DFT results

When rhombohedral Ga3ScZn2O8 in R-3m is calculated with r2SCAN meta-GGA (remark: without LO-TO splitting), the top zone-centre optical mode is 688 cm^-1.

We ran r2SCAN meta-GGA on monoclinic SrBa5Se2Te4 in C2/m and found that its orientationally averaged electronic relative permittivity εr,∞ is 5.149 and its long-wavelength index of refraction (isotropic average) is 2.269.

We ran DFT (PBEsol) on LaCO in C2/m and found that its orientationally averaged electronic relative permittivity εr,∞ is 4.779 and its long-wavelength index of refraction (isotropic average) is 2.186.

When cubic SnAg7 in Fm-3m is calculated with DFT-LDA, the ΔEf is 0.00 eV/atom.